DFT results

- sphalerite (ZnS), Te substitutional on S: DFT (r2SCAN) closest tellurium–zinc distance, charge state +1 2.56 angstrom, displacement of Te from the lattice site in charge state +1 0.01 angstrom